DFT results

Calculations on the gas-phase reaction Mo(CO)5 + cyclo[NHSiH2NHSiH2] → MoH(cyclo[NSiH2NHSiH2])(CO)5 (second reactant: a molecular model of a silazane ring of two Si; surface modeled: silicon nitride) with ωB97X-D3(BJ) yield a q_Hirshfeld(Mo) in the product of 0.32 e. Calculations on an O atom (bonded to 3 In and 1 Ga; 2.50 Å from the defect) at an O vacancy holding two H (charge +2; as one H on metal and a hydroxyl; the missing O was bonded to 4 In; nearest metals In at 2.1 Å, In at 2.2 Å, In at 2.3 Å, In at 2.6 Å and In at 3.6 Å) in amorphous In-Ga oxide (In:Ga = 2:1) with HSE06 on r2SCAN geometries (remark: such values missed their lab check; a learned potential made the glass) yield a C_Q(¹⁷O) of 2.59 MHz. With DLPNO-CCSD(T)/CBS//B3LYP-D4 plus ωB97M-V/SMD solvation, we obtain for the SiF₃-OSiH₃ + 2 HF reaction (aqueous, Si-O cleavage, SiO₂ cluster model) (with 3 extra water molecules treated explicitly, 1 mol L⁻¹ preassembled etchant, via an associative pathway) (remark: this method missed its lab check) a G(product complex) − G(separated reactants) at 25 °C of 1.9 kJ/mol. With PBEsol on rescaled r2SCAN geometries, we obtain for a freestanding (110) thin film (t = 1.9 nm) of RuAl (Pm3̄m) (9 atomic layers thick, top surface covered by an ordered nitrogen overlayer at 7.9 atoms nm⁻², T = 300 K, current ∥ [11̄0]) (remark: not checked against measurements) a width-normalized ballistic conductance of 17.7 G₀/nm, a Sharvin conductance per unit area of 0.724 ×10¹⁵ S/m², a (G_bal/A)/(G_bal/A)_bulk of 0.529 and a σ/σ_bulk (same constant τ) of 0.333.